DFT (r2SCAN) run on Ca3Sc2TaN6 (space group #12) finished: bulk elastic modulus = 169 GPa
DFT (r2SCAN) run on BaIrO2 (space group #63) finished: volumetric mass density = 8.69 g/cm^3
hybrid DFT (HSE06) run on C12H12F6N2O4Si (space group P21/c) finished: computed min. direct gap = 4.68 eV, computed fundamental gap including spin–orbit effects = 4.56 eV
r2SCAN+rVV10 run on Rb2TlScBr6 (space group #148) finished: energy above the hull (EAH) = 34 meV per atom, cohesive energy per atom = 3.49 eV per atom, volumetric mass density = 4.19 g/cm^3, energy of formation including the spin-orbit interaction = -1.757 eV per atom
r2SCAN+rVV10 run on Ag3ZrBr8 (space group #166) finished: heat of formation = -0.86 eV per atom
DFT (r2SCAN) run on Au5In4Sn (space group #87) finished: Fermi-level DOS including spin-orbit effects = 0.35 per eV per atom
r2SCAN shifted to the HSE06 gap run on InAlN2 (space group Pmc21) finished: RI at 589 nm (along a) = 2.34, index of refraction for b-polarized light (589 nm) = 2.38, refractive index n_c at 589 nm = 2.39
DFT (r2SCAN) run on PrOs2Si2 (space group #139) finished: shear elastic modulus = 93.6 GPa, Young's modulus = 233 GPa, Poisson's coefficient ν = 0.24, volumetric mass density = 10.9 g/cm^3, incompressibility K = 149 GPa, universal elastic anisotropy index = 0.21
DFT (r2SCAN) run on BaAgIn2 (space group Cmcm) finished: V/N = 29.4 A^3/atom
r2SCAN + spin-orbit coupling run on RbPbScF6 (space group Imma) finished: VB spin splitting = 0.00 meV, coefficient α of the SOC-induced valence-band spin splitting = 0.00 eV Å, conduction-band spin splitting = 0.00 meV, coefficient α of the linear-in-k spin splitting in the conduction band = 0.00 eV Å
r2SCAN shifted to the HSE06 gap run on La2ZnO4 (space group Pnma) finished: refractive index in the long-wavelength limit = 1.91, electronic contribution to the dielectric constant = 3.67, 589 nm refractive index = 1.95, Δn(λ → ∞) = 0.021, refractive-index anisotropy at 589 nm = 0.021, Abbe coefficient = 34
DFT (r2SCAN) run on SrZnSn2 (space group #11) finished: electric field gradient V_zz at Sr = 1.50 ×10²¹ V/m², EFG asymmetry (Sr) = 0.80, absolute value of the nuclear quadrupole coupling constant of strontium = 11.1 MHz, Sr NQR frequency ν_NQR (highest line) = 1.75 MHz, electric field gradient V_zz at Zn = -2.61 ×10²¹ V/m², EFG asymmetry (Zn) = 0.81
r2SCAN+rVV10 run on C24H46Cl2P2Pd (space group #2) finished: heat of formation = -0.20 eV per atom
r2SCAN+U run on cobalt(IV) oxide (space group #12) finished: m_e* = 9.50 mₑ
DFT (r2SCAN) run on Sc2Ir5AlSi2 (space group #127), recoil-free γ-ray resonance absorption by iridium-193 finished: mean IS (vs. metallic Ir) = 0.04 mm/s
r2SCAN+U run on KTlNiF6 (space group #163) finished: ⟨q_Bader⟩(K) = 0.92 e, ⟨q_Bader⟩(Tl) = 1.92 e, ⟨q_Bader⟩(Ni) = 1.49 e, ⟨q_Bader⟩(F) = -0.72 e
DFT (r2SCAN) run on TiV2 (space group #139) finished: highest spin moment in any atom-centred sphere = 1.78 Bohr magnetons
DFT (r2SCAN) run on TiNbAl2 (space group #119) finished: absolute value of the nuclear quadrupole coupling constant of niobium = 86.6 MHz, Nb NQR frequency ν_NQR (highest line) = 14.4 MHz
DFT (r2SCAN) run on V3Rh3Ir2 (space group #71) finished: worst-axis resistivity scaling figure of merit ρ_0 × λ = 17.8 ×10⁻¹⁶ Ω m², spin polarization P of the electric current = 3 %
DFT (r2SCAN) run on Zr4PdPt (space group #124) finished: unscreened intraband plasma energy = 2.43 eV, unscreened plasma energy (minimum over polarisation directions) = 2.22 eV, energy of the lowest plasmon mode = 13.29 eV, plasmonic quality factor −ε_1/ε_2 at 633 nm = 0.28, opaque-surface solar absorptance α_sol = 36 %, visible light transmittance of a 10 nm film = 23 %
r2SCAN+rVV10 shifted to the HSE06 gap run on NH4I (space group #129) finished: lowest photon energy with direct absorption coefficient α_dir ≥ 1 μm⁻¹ = 4.90 eV, computed absorption onset relative to the band gap = 0.20 eV, lowest photon energy with direct absorption coefficient α_dir ≥ 10 μm⁻¹ = 5.57 eV, coefficient of direct absorption for 589 nm light = 0.00 per μm, photovoltaic efficiency limit of a 0.5 μm film from direct optical transitions = 0.0 %
DFT (r2SCAN) run on Ca2Pt3AgGe4 (space group #115) finished: per-atom electron population of the occupied Pt(5d) states = 9.0, occupied Pt 5d band center relative to the Fermi level = -3.93 eV, per-atom electron population of the occupied Ag(4d) states = 9.7, occupied Ag 4d band center relative to the Fermi level = -5.55 eV, per-atom electron population of the occupied Ge(4s) states = 1.5, occupied Ge 4s band center relative to the Fermi level = -9.09 eV
r2SCAN+rVV10 run on SrYbI4 (space group P2/m) finished: per-atom electron population of the occupied Yb(5d) states = 1.5, per-atom electron population of the occupied Yb(4f) states = 14, VBM-referenced center of mass of the occupied Yb 4f partial DOS = -0.06 eV, per-atom electron population of the occupied I(5p) states = 5.5, VBM-referenced center of mass of the occupied I 5p partial DOS = -4.30 eV
DFT (r2SCAN) run on K2Ce(PO4)2 (space group #141) finished: electric field gradient V_zz at P = 0.98 ×10²¹ V/m², EFG asymmetry (P) = 0.06
DFT (r2SCAN) run on SrNi4Sb2 (space group #166) finished: bulk elastic modulus = 94 GPa
hybrid DFT (HSE06) run on Ca3ZnO4 (space group #123) finished: computed min. direct gap = 4.28 eV, computed fundamental gap including spin–orbit effects = 3.97 eV
hybrid DFT (HSE06) run on calcium pyroniobate (space group #12) finished: computed E_gap = 5.71 eV [measured: Ca2Nb2O7 (phase not stated): band gap = 4.3 eV (powder)]
DFT (r2SCAN) run on B2 YbZn (space group #221) finished: average Bader volume of Yb = 18.1 Å^3, average Bader volume of Zn = 26.4 Å^3
DFT (r2SCAN) run on Pt7Ge2Sb (space group #139) finished: interband imaginary permittivity ε″ at 0.5 eV = 39, interband imaginary permittivity ε″ at 0.75 eV = 41, interband imaginary permittivity ε″ at 1 eV = 48, interband imaginary permittivity ε″ at 1.25 eV = 57, interband imaginary permittivity ε″ at 1.5 eV = 40, interband imaginary permittivity ε″ at 2 eV = 22
DFT (r2SCAN) run on VCo3Zn2 (space group #65) finished: highest spin moment in any atom-centred sphere = 1.22 Bohr magnetons
r2SCAN+U run on Sr3YbMn2O8 (space group #38) finished: Sr-4d N(E_F) per eV per Sr atom = 0.004, Yb-5d N(E_F) per eV per Yb atom = 0.010, Yb-4f N(E_F) per eV per Yb atom = 4.20, Mn-3d N(E_F) per eV per Mn atom = 0.20, O-2p N(E_F) per eV per O atom = 0.043
r2SCAN+rVV10 run on IrBi3 (space group #204) finished: real permittivity ε′ at 633 nm = 5.7, imaginary part of the dielectric constant at a wavelength of 633 nm = 35